Simulation summary

hybrid DFT (HSE06) gives the lanthanum–scandium complex (La_Zr–Sc_Zr) in monoclinic ZrO2 (P21/c) (charge -1, spin 1/2, about C1 symmetry, nucleus: O with 1 Sc at 2.04 Å, 1 Zr at 2.09 Å, 1 O at 2.12 Å and 1 La at 2.37 Å, with the most spin) (remark: this charge is never the stable one) a p-orbital spin population in the atom's PAW sphere of 0.420 electrons.
r2SCAN+rVV10 gives the band of the Al-O stretch of O bonded to Al and Mo (mixed with the Mo-O stretch of O bonded to Al and Mo; one mode per cell) at the reacting site after the step MoO2Cl2 → MoO2Cl* + Cl* on clean AlN(10-10) (cell covering 0.9 square nanometres) (remark: the product may have lower forms) a harmonic wavenumber of 668 1/cm.
optB88-vdW//rev-vdW-DF2 predicts that *(CH3)3CNH2 → *CH3C(CH2)(CH3)NH2 + *H on Mo(110) predosed with iodine to 5.3 atoms nm⁻² (1.12 nm² of surface per periodic cell) (remark: the same calculation in rev-vdW-DF2 missed its lab check on clean surfaces' barriers) has a transition-state energy relative to the adsorbed reactant of 1.06 eV and a transition-state energy relative to that on the clean surface, both referenced to the gas phase of 0.95 eV.
hybrid DFT (HSE06) gives the silicon–copper complex (Si_Hf–Cu_i) in monoclinic HfO2 (charge +2, spin 1/2, about C1 symmetry, nucleus: Cu with 5 O at 1.91 to 2.24 Å, 1 Si at 2.52 Å and 1 Hf at 2.74 Å, part of the defect and with the most spin) (remark: not checked against measurements) a CQ(⁶³Cu) of 64.6 MHz and a quadrupolar asymmetry parameter ηQ of 0.16.
harmonic transition-state theory on RPBE//rev-vdW-DF2 gives MeCpH_ads → MeCp_ads + H_ads on Rh(100) (MeCpH: 1-methylcyclopentadiene) a log10(kf/s⁻¹) at 200 °C of 11.2, a log10(kf/s⁻¹) at 300 °C of 11.5, a log10(kf/s⁻¹) at 400 °C of 11.7, a log10 of the backward rate constant in site⁻¹ s⁻¹ at 300 °C and unit coverages of 4.4 and a log10 of the reactive sticking coefficient at 300 °C of 0.0.
DD-RSH-CAM + a hydrogenic model with r2SCAN's band mass gives lithium on the tin site in α-SnO (P4/nmm) (remark: an unsure finite-size correction; the host's gap may be too wide; this method missed its lab check) a (0/-) thermodynamic transition level below the conduction band edge of 0.45 eV.
DD-RSH-CAM gives palladium on the magnesium site in ZnMgO2 (Pmc21) (atomically ordered alloy) (remark: less sure for a partly filled d or f shell; the host's gap may be too wide) a (+/0) thermodynamic transition level above the valence band edge of 2.62 eV, a donor ionization energy (+/0) of 3.11 eV, an acceptor ionization energy (0/-) of 4.54 eV and a (0/-) thermodynamic transition level below the conduction band edge of 1.19 eV.
PBE0-D3(BJ)//ωB97X-D3(BJ) predicts that the reactant complex (RC) of the oxidative addition Ru(CH2CHCH2)2(g) + Si2H6(g) → Ru(CH2CHCH2)2(SiH3)2(g) (S = 0) (remark: not checked against measurements) has a ΔH(298 K) relative to separated reactants of -143.6 kJ mol⁻¹.